Simulation summary

Crystal, Symmetry, observed, Theory, Result
ScBi2Na3O6, C2/m, -, r²SCAN shifted to the HSE06 gap+SOC, long-wavelength refractive index 2.25; electronic dielectric constant 5.07; n at 589 nm 2.39; birefringence Δn at long wavelengths 0.217; birefringence (λ = 589 nm) 0.246; optical absorption edge at 1 μm⁻¹ (direct transitions only) 3.06 eV
C17H16N4S, P-1, -, r²SCAN+rVV10 shifted to the HSE06 gap, long-wavelength refractive index 1.95; electronic dielectric constant 3.82; n at 589 nm 2.14; birefringence Δn at long wavelengths 0.655; birefringence (λ = 589 nm) 0.976; optical absorption edge at 1 μm⁻¹ (direct transitions only) 2.54 eV
Cs2ThSnTe4, P2/m, -, r²SCAN+rVV10 shifted to the HSE06 gap, long-wavelength refractive index 2.77; electronic dielectric constant 7.68; n at 589 nm 3.45; birefringence Δn at long wavelengths 0.370; birefringence (λ = 589 nm) 1.017; optical absorption edge at 1 μm⁻¹ (direct transitions only) 2.08 eV
Rb3NaAu2P2, Pm, -, r²SCAN+rVV10 shifted to the HSE06 gap, long-wavelength refractive index 2.67; electronic dielectric constant 7.11; n at 589 nm 3.50; birefringence Δn at long wavelengths 0.635; birefringence (λ = 589 nm) 1.550; optical absorption edge at 1 μm⁻¹ (direct transitions only) 1.59 eV
SrO, Pm-3m, "SrO (Fm-3m): electronic permittivity = 3.31 (square of refractive index); SrO (rock-salt, Fm-3m): refractive index = 1.88 (at 535 nm)", r²SCAN shifted to the HSE06 gap, long-wavelength refractive index 1.95; electronic dielectric constant 3.79; n at 589 nm 1.98; Abbe coefficient 37; optical absorption edge at 1 μm⁻¹ (direct transitions only) 4.39 eV; computed excess of the optical onset over the energy gap 0.07 eV
C2H6CdCl2N10, P21/c, -, r²SCAN+rVV10 shifted to the HSE06 gap, long-wavelength refractive index 1.74; electronic dielectric constant 3.02; n at 589 nm 1.76; birefringence Δn at long wavelengths 0.252; birefringence (λ = 589 nm) 0.265; Abbe coefficient 40
CoSr4SbO8, Cmmm, -, r²SCAN+U shifted to the HSE06 gap, long-wavelength refractive index 1.93; electronic dielectric constant 3.74; n at 589 nm 1.99; birefringence Δn at long wavelengths 0.135; birefringence (λ = 589 nm) 0.175; Abbe coefficient 20
Mg2CdBr6·12H2O, R-3, -, r²SCAN+rVV10 shifted to the HSE06 gap, long-wavelength refractive index 1.65; electronic dielectric constant 2.71; n at 589 nm 1.67; birefringence Δn at long wavelengths 0.015; birefringence (λ = 589 nm) 0.016; Abbe coefficient 37
AgZnGaTe3, Cm, -, r²SCAN+rVV10 shifted to the HSE06 gap, long-wavelength refractive index 2.97; electronic dielectric constant 8.79; n at 589 nm 3.33; birefringence Δn at long wavelengths 0.045; birefringence (λ = 589 nm) 0.510; optical absorption edge at 1 μm⁻¹ (direct transitions only) 1.20 eV
Pu2OBr8, Immm, -, r²SCAN+rVV10 shifted to the HSE06 gap, long-wavelength refractive index 2.30; electronic dielectric constant 5.31; n at 589 nm 2.08; birefringence Δn at long wavelengths 0.471; birefringence (λ = 589 nm) 0.448; optical absorption edge at 1 μm⁻¹ (direct transitions only) 1.22 eV
CrBaRbH6, F-43m, -, r²SCAN shifted to the HSE06 gap, long-wavelength refractive index 1.78; electronic dielectric constant 3.16; n at 589 nm 1.82; Abbe coefficient 29; optical absorption edge at 1 μm⁻¹ (direct transitions only) 4.99 eV; computed excess of the optical onset over the energy gap 0.24 eV
NaYbC2O6, Pmc21, -, r²SCAN shifted to the HSE06 gap, long-wavelength refractive index 1.76; electronic dielectric constant 3.08; n at 589 nm 1.82; birefringence Δn at long wavelengths 0.216; birefringence (λ = 589 nm) 0.269; Abbe coefficient 12
TlPbO(AsO4), C2/c, -, r²SCAN shifted to the HSE06 gap, long-wavelength refractive index 2.08; electronic dielectric constant 4.33; n at 589 nm 2.15; birefringence Δn at long wavelengths 0.101; birefringence (λ = 589 nm) 0.118; Abbe coefficient 21
CoLaTeO6, P312, -, r²SCAN+U shifted to the HSE06 gap, long-wavelength refractive index 1.99; electronic dielectric constant 3.96; n at 589 nm 2.03; birefringence Δn at long wavelengths 0.055; birefringence (λ = 589 nm) 0.064; Abbe coefficient 32
Dy2PrTl3Te6, C2/m, -, r²SCAN+rVV10 shifted to the HSE06 gap, long-wavelength refractive index 3.01; electronic dielectric constant 9.09; n at 589 nm 3.56; birefringence Δn at long wavelengths 0.045; birefringence (λ = 589 nm) 0.036; optical absorption edge at 1 μm⁻¹ (direct transitions only) 2.23 eV
SnK2Cl6, P21/c, "SnK2Cl6 (Fm-3m): refractive index = 1.657 (single crystal, at 589 nm, 298 K)", r²SCAN+rVV10 shifted to the HSE06 gap, long-wavelength refractive index 1.73; electronic dielectric constant 3.00; n at 589 nm 1.76; birefringence Δn at long wavelengths 0.001; birefringence (λ = 589 nm) 0.001; Abbe coefficient 35